Computed values

CsK2WF6 (space group P2_1/c); r²SCAN+U shifted to the HSE06 gap; long-wavelength refractive index 1.51; clamped-ion dielectric permittivity ε(∞) 2.27; real part of the complex refractive index at 589 nm 1.52; Δn (long-wavelength limit) 0.005; birefringence (λ = 589 nm) 0.005; direct absorption onset at α = 1 μm⁻¹ 5.28 eV
CaGaF5 (space group P2_12_12_1); r²SCAN shifted to the HSE06 gap; long-wavelength refractive index 1.45; clamped-ion dielectric permittivity ε(∞) 2.10; real part of the complex refractive index at 589 nm 1.46; Δn (long-wavelength limit) 0.001; birefringence (λ = 589 nm) 0.001; Vd 100
Tl3I2Cl (space group C2/c); r²SCAN shifted to the HSE06 gap+SOC; long-wavelength refractive index 2.39; clamped-ion dielectric permittivity ε(∞) 5.71; real part of the complex refractive index at 589 nm 2.64; Δn (long-wavelength limit) 0.011; birefringence (λ = 589 nm) 0.019; direct absorption onset at α = 1 μm⁻¹ 2.43 eV
CeMoO4Cl (space group P2_1/c); r²SCAN+U shifted to the HSE06 gap; long-wavelength refractive index 2.07; clamped-ion dielectric permittivity ε(∞) 4.27; real part of the complex refractive index at 589 nm 2.13; Δn (long-wavelength limit) 0.068; birefringence (λ = 589 nm) 0.078; direct absorption onset at α = 1 μm⁻¹ 2.78 eV